{"formula": "HfWO4", "sg": "P4/mmm", "xc": "AM05", "atomic volume [A^3/atom]": 10.2}